{"compound": "lonsdaleite Si", "system": "substitutional vanadium, on 1 of 36 sublattice sites", "method": "PET-OMat-S (machine-learned potential)", "substitution energy [eV]": 2.66}
{"compound": "Nb2AlC MAX phase", "system": "substitutional Sr impurity at the Nb site (Sr_{Nb}), on 1 of 16 sublattice sites", "method": "PET-OMAD-S (machine-learned potential)", "substitution energy [eV]": 3.38}
{"compound": "tetragonal Ag-Zn-Ga compound AgZn2Ga", "space_group": "P4/mmm", "system": "substitutional Co impurity at the Zn site (Co_{Zn}), on 1 of 16 sublattice sites", "method": "r²SCAN", "substitution energy [eV]": 0.19}
{"compound": "trigonal Al2C (aluminum carbide)", "space_group": "P-3m1", "system": "substitutional Cd impurity at the Al site (Cd_{Al}), on 1 of 18 sublattice sites", "method": "PET-OMat-S (machine-learned potential)", "substitution energy [eV]": 2.42}
{"compound": "KNaC2", "space_group": "Pnma", "system": "Cs substituting for K, 1 in 8", "method": "r²SCAN", "substitution energy [eV]": 0.35}
{"compound": "Cu2Al3", "space_group": "P-3m1", "system": "Cd substituting for Cu, 1 in 12", "method": "BLYP", "remark": "doubtful: it includes the strain energy of another functional's geometry", "substitution energy [eV]": 1.78}
{"compound": "chalcopyrite ZnGeP2", "space_group": "I-42d", "system": "substitutional W impurity at the Ge site (W_{Ge}), on 1 of 10 sublattice sites", "method": "HSE06", "substitution energy [eV]": 2.15}
{"compound": "monoclinic Ti-Au compound TiAu4", "space_group": "C2/m", "system": "substitutional Ge impurity at the Au site (Ge_{Au}), on 1 of 24 sublattice sites", "method": "r²SCAN", "substitution energy [eV]": 1.33}
{"compound": "tetragonal Hf-Pt-Ni-Zn compound HfPtNiZn", "space_group": "I-4m2", "system": "substitutional Sc impurity at the Hf site (Sc_{Hf}), on 1 of 8 sublattice sites", "method": "PBEsol", "substitution energy [eV]": -0.26}
{"compound": "rhombohedral Y2Ga2Se (yttrium gallium selenide)", "space_group": "R-3m", "system": "substitutional S impurity at the Se site (S_{Se}), on 1 of 7 sublattice sites", "method": "HSE06", "substitution energy [eV]": -0.19}
{"compound": "monoclinic ordered Cd0.375Hg0.625Te", "space_group": "Cm", "system": "substitutional Bi impurity at the Te site (Bi_{Te}) (site 6 of 8), on 1 of 16 sublattice sites", "method": "LDA", "remark": "doubtful: it includes the strain energy of another functional's geometry", "substitution energy [eV]": 1.19}
{"compound": "hexagonal Mo-Co-Al compound MoCo6Al", "space_group": "P-6m2", "system": "substitutional Ni impurity at the Co site (Ni_{Co}) (site 2 of 2), on 1 of 18 sublattice sites", "method": "r²SCAN", "remark": "doubtful", "substitution energy [eV]": -0.39}
{"compound": "tetragonal Cs2HfBrI5", "space_group": "I4mm", "system": "substitutional Te impurity at the Br site (Te_{Br}), on 1 of 4 sublattice sites", "method": "OFR2", "remark": "doubtful: it includes the strain energy of another functional's geometry", "substitution energy [eV]": 2.83}
{"compound": "orthorhombic Y-Zn-Al compound Y2ZnAl", "space_group": "Amm2", "system": "substitutional Cd impurity at the Zn site (Cd_{Zn}), on 1 of 6 sublattice sites", "method": "HSE06", "substitution energy [eV]": 0.10}
{"compound": "trigonal Ga5Al3N7P", "space_group": "P3m1", "system": "substitutional In impurity at the Ga site (In_{Ga}) (site 3 of 5), on 1 of 15 sublattice sites", "method": "PET-OMAD-S (machine-learned potential)", "substitution energy [eV]": 1.38}
{"compound": "Ca2AgO6I", "space_group": "R3", "system": "Pd substituting for Ag, 1 in 4", "method": "PBEsol", "substitution energy [eV]": 1.35}
{"compound": "hexagonal Au-Ag-Ga compound Au3Ag3Ga", "space_group": "P6_3/m", "system": "substitutional Cd impurity at the Ga site (Cd_{Ga}), on 1 of 4 sublattice sites", "method": "r²SCAN+SOC", "remark": "doubtful: it includes the strain energy of another functional's geometry", "substitution energy [eV]": -0.25}
{"compound": "orthorhombic Cd2GeAs4", "space_group": "Pnma", "system": "substitutional Mn impurity at the Ge site (Mn_{Ge}), on 1 of 4 sublattice sites", "method": "BEEF-vdW", "remark": "doubtful: it includes the strain energy of another functional's geometry", "substitution energy [eV]": 0.86}
{"compound": "Sr5Mg", "space_group": "R32", "system": "La substituting for Sr (next to 3 Mg and 9 Sr), 1 in 20", "method": "PET-OMat-S (machine-learned potential)", "substitution energy [eV]": 0.41}
{"compound": "trigonal Th-Ir-Al compound ThIrAl", "space_group": "P31m", "system": "substitutional Fe impurity at the Ir site (Fe_{Ir}) (next to 3 Al and 6 Th), on 1 of 9 sublattice sites", "method": "r²SCAN", "substitution energy [eV]": 2.82}
{"compound": "β-Mn-type Mo3Al2C", "system": "substitutional Si impurity at the Al site (Si_{Al}), on 1 of 8 sublattice sites", "method": "SCAN", "remark": "doubtful: it includes the strain energy of another functional's geometry", "substitution energy [eV]": 0.24}
{"compound": "Ti8CN4", "space_group": "P-4m2", "system": "Sn substituting for Ti (site 1 of 4), 1 in 16", "method": "HSE06", "substitution energy [eV]": 5.62}
{"compound": "A15 Nb3Si", "system": "substitutional Pt impurity at the Si site (Pt_{Si}), on 1 of 8 sublattice sites", "method": "r²SCAN-L", "remark": "doubtful: it includes the strain energy of another functional's geometry", "substitution energy [eV]": -0.36}
{"compound": "orthorhombic Cu2GeS3", "space_group": "Imm2", "system": "substitutional Cl impurity at the S site (Cl_{S}) (next to 3 Cu and 1 Ge), on 1 of 15 sublattice sites", "method": "MACE-MPA-0 (machine-learned potential)", "substitution energy [eV]": 0.19}